| Crystal | System | Functional | Remark | Result |
|---|---|---|---|---|
| the reaction SiN(CH3)2* + H* → HN(CH3)2* + Si* on Si-terminated tetragonal MoSi2(112) | - | harmonic transition-state theory on RPBE//rev-vdW-DF2 | the saddle is only one stage's, and another may be higher; DFT didn't follow the whole path | log10 of the site-normalized forward rate constant in s⁻¹ at unit coverages, 200 °C 3.0; log10 of the site-normalized forward rate constant in s⁻¹ at unit coverages, 300 °C 4.8; log10 of the site-normalized forward rate constant in s⁻¹ at unit coverages, 400 °C 6.1; log10 of the reverse rate constant in s⁻¹ at 300 °C, per site at unit coverages 3.5 |
| reaction Ru(Me-amd)(CO)* → Ru(Me-amd)* + CO* on Ru(10-15) | Me-amd: N,N'-dimethylacetamidinate | harmonic transition-state theory on optB88-vdW//rev-vdW-DF2 | the same calculation in rev-vdW-DF2 missed its lab check on barriers | 200 °C forward rate constant, log10(k/s⁻¹) 11.9; 300 °C forward rate constant, log10(k/s⁻¹) 12.1; 400 °C forward rate constant, log10(k/s⁻¹) 12.2; log10 of the reverse rate constant in s⁻¹ at 300 °C, per site at unit coverages 11.7 |
| the reaction Co(CH3NC(CH3)NCH2)* → Co* + CH3NC(CH3)NCH2* on Co/Si-terminated CoSi(100) | - | harmonic transition-state theory on rev-vdW-DF2 | this method missed its lab check on barriers | 200 °C forward rate constant, log10(k/s⁻¹) 4.1; 300 °C forward rate constant, log10(k/s⁻¹) 5.5; 400 °C forward rate constant, log10(k/s⁻¹) 6.5; log10 of the reverse rate constant in s⁻¹ at 300 °C, per site at unit coverages 7.7 |
| the reaction cyclo[C(CH2CH3)CHCH(O)CHCHCH]* → PhEt* + O* on Mo(111) | PhEt: ethylbenzene | harmonic transition-state theory on rev-vdW-DF2 | this method missed its lab check on barriers | 200 °C forward rate constant, log10(k/s⁻¹) 10.7; 300 °C forward rate constant, log10(k/s⁻¹) 11.2; 400 °C forward rate constant, log10(k/s⁻¹) 11.5; log10 of the reverse rate constant in s⁻¹ at 300 °C, per site at unit coverages 0.3 |
| loss of one Br atom from adsorbed TiBr₂ to the surface, forming TiBr* and Br*, on Al-terminated Al₃Ti(110) | - | harmonic transition-state theory on RPBE//rev-vdW-DF2 | the program warned about an electronic state | 200 °C forward rate constant, log10(k/s⁻¹) 6.6; 300 °C forward rate constant, log10(k/s⁻¹) 7.6; 400 °C forward rate constant, log10(k/s⁻¹) 8.3; log10 of the reverse rate constant in s⁻¹ at 300 °C, per site at unit coverages 10.8 |
| dissociation of adsorbed SiCl₂I₂ into SiCl₂I* and I* on Si-terminated C54 TiSi₂(111) | - | harmonic transition-state theory on r²SCAN+rVV10//rev-vdW-DF2 | the same calculation in rev-vdW-DF2 missed its lab check on barriers | 200 °C forward rate constant, log10(k/s⁻¹) 9.5; 300 °C forward rate constant, log10(k/s⁻¹) 10.0; 400 °C forward rate constant, log10(k/s⁻¹) 10.4; log10 of the reverse rate constant in s⁻¹ at 300 °C, per site at unit coverages 0.1; log10 of the reactive sticking probability at 300 °C -2.4 |
| cyclo[CH(O)CHCHCHCHCH]* + * → cyclo[CCHCH(O)CHCHCH]* + H* over Rh(211) | - | harmonic transition-state theory on RPBE//rev-vdW-DF2 | - | 200 °C forward rate constant, log10(k/s⁻¹) 5.1; 300 °C forward rate constant, log10(k/s⁻¹) 6.5; 400 °C forward rate constant, log10(k/s⁻¹) 7.5; log10 of the reverse rate constant in s⁻¹ at 300 °C, per site at unit coverages 10.3 |
| CFC(O)O* dissociation to CC(O)O* + F* at the (111) surface of iridium | - | harmonic transition-state theory on rev-vdW-DF2 | this method missed its lab check on barriers | 200 °C forward rate constant, log10(k/s⁻¹) 7.4; 300 °C forward rate constant, log10(k/s⁻¹) 8.4; 400 °C forward rate constant, log10(k/s⁻¹) 9.1; log10 of the reverse rate constant in s⁻¹ at 300 °C, per site at unit coverages 7.4 |
| reaction CuCl* + H* → Cu* + HCl* on Cu(111) | - | harmonic transition-state theory on RPBE//rev-vdW-DF2 | only an estimate, as no saddle converged | log10 of the site-normalized forward rate constant in s⁻¹ at unit coverages, 200 °C 3.8; log10 of the site-normalized forward rate constant in s⁻¹ at unit coverages, 300 °C 5.7; log10 of the site-normalized forward rate constant in s⁻¹ at unit coverages, 400 °C 7.1; log10 of the reverse rate constant in s⁻¹ at 300 °C, per site at unit coverages 11.6 |
| CH₃CH(ads) → CH₃(ads) + CH(ads) on IrSi(011) with Si termination, axes b < a < c | - | harmonic transition-state theory on optB88-vdW//rev-vdW-DF2 | the same calculation in rev-vdW-DF2 missed its lab check on barriers | 200 °C forward rate constant, log10(k/s⁻¹) -5.6; 300 °C forward rate constant, log10(k/s⁻¹) -2.2; 400 °C forward rate constant, log10(k/s⁻¹) 0.2; log10 of the reverse rate constant in s⁻¹ at 300 °C, per site at unit coverages -0.6 |
| the reaction Al(N(CH3)2)(CH3)2* → Al(CH3)2* + N(CH3)2* on Al-terminated γ-TiAl(110) | - | harmonic transition-state theory on RPBE//rev-vdW-DF2 | further bonds break past the saddle | 200 °C forward rate constant, log10(k/s⁻¹) 7.5; 300 °C forward rate constant, log10(k/s⁻¹) 8.6; 400 °C forward rate constant, log10(k/s⁻¹) 9.3; log10 of the reverse rate constant in s⁻¹ at 300 °C, per site at unit coverages 9.1; log10 of the reactive sticking probability at 300 °C -6.4 |
| CHOH* dissociation to COH* + H* on Si-terminated PtSi(011) (cell axes ordered b < a < c) | - | harmonic transition-state theory on optB88-vdW//rev-vdW-DF2 | the same calculation in rev-vdW-DF2 missed its lab check on barriers | 200 °C forward rate constant, log10(k/s⁻¹) -2.5; 300 °C forward rate constant, log10(k/s⁻¹) 0.2; 400 °C forward rate constant, log10(k/s⁻¹) 2.1 |